Computed values

We ran r2SCAN on YCo3 (space group R-3m) and found that its interband ε2 (3 eV) is 13 and its interband ε2 (5 eV) is 6.7.

We ran r2SCAN on Dy3Rh3Ga8 (space group Immm) and found that its interband ε2 (3 eV) is 18 and its interband ε2 (5 eV) is 9.1.

We ran r2SCAN on Ni2SiP (space group P2_1/c) and found that its interband ε2 (0.5 eV) is 84, its interband ε2 (0.75 eV) is 31, its interband ε2 (1 eV) is 20, its interband ε2 (1.25 eV) is 15, its interband ε2 (1.5 eV) is 16 and its interband ε2 (2 eV) is 14.

When BaNiSi3 (space group Cmcm) is calculated with r2SCAN, the interband ε2 (0.5 eV) is 62, the interband ε2 (0.75 eV) is 42, the interband ε2 (1 eV) is 32, the interband ε2 (1.25 eV) is 26, the interband ε2 (1.5 eV) is 21 and the interband ε2 (2 eV) is 17.

We ran r2SCAN on IrPdZn5 (space group P4/mmm) and found that its interband ε2 (3 eV) is 9.5 and its interband ε2 (5 eV) is 6.4.

When antiperovskite Co3SnC (space group Pm-3m) is calculated with r2SCAN, the interband ε2 (0.5 eV) is 43, the interband ε2 (0.75 eV) is 26, the interband ε2 (1 eV) is 21, the interband ε2 (1.25 eV) is 17, the interband ε2 (1.5 eV) is 25 and the interband ε2 (2 eV) is 11.

When TaRh2Zn (space group I4/mmm) is calculated with r2SCAN, the interband ε2 (0.5 eV) is 29, the interband ε2 (0.75 eV) is 17, the interband ε2 (1 eV) is 13, the interband ε2 (1.25 eV) is 16, the interband ε2 (1.5 eV) is 17 and the interband ε2 (2 eV) is 23.

When Hf2PtN (space group Cmcm) is calculated with r2SCAN, the interband ε2 (0.5 eV) is 66, the interband ε2 (0.75 eV) is 40, the interband ε2 (1 eV) is 24, the interband ε2 (1.25 eV) is 20, the interband ε2 (1.5 eV) is 15 and the interband ε2 (2 eV) is 16.